Formula & Symmetry & System & Theory & Remark & Result \\
\hline
Fr$_{3}$IrF$_{6}$ & Fm$\bar{3}$m & neutral iridium-site vacancy (VIr), 40-atom simulation cell, with respect to the elemental phases & GGA-PBEsol & - & defect formation energy 2.1 eV \\
Rb2Ag4S3 & C2/m & Sb substituting for S (site 3 of 3), 1 in 12 & AM05 & - & calculated gap between the highest occupied and lowest unoccupied levels 0.000 eV \\
BeZn2TeSe2 & Cm & - & GGA-PBEsol & - & bulk modulus 63 GPa \\
TaNb$_{5}$Mo$_{6}$ & C2/m & niobium-site hafnium (HfNb) (site 3 of 3), 1 in every 10 substituted & GGA-PBEsol & - & energy of substitution 0.3 eV \\
CaYAgS$_{3}$ & C2/m & sulfur-site chlorine (ClS) (next to 4 Ag and 2 Y), 1 in every 18 substituted & HSE06 & doubtful: it includes the strain energy of another functional's geometry & energy of substitution 0.8 eV \\
Pt$_{7}$Ag & Fm$\bar{3}$m & neutral interstitial hydrogen (H$_\text{i}$), in the platinum-rich limit, using a cell of 32 atoms & PET-OMAD-S (machine-learned potential) & - & defect formation energy 0.4 eV \\
AgGaS2 & Pna21 & (010) surface, 11.9 Å film & HSE06 & - & electron affinity 3.9 eV \\
Hf$_{2}$RuSi$_{2}$ & C2/m & - & PET-OMAD-S (machine-learned potential) & - & bulk modulus 166 GPa \\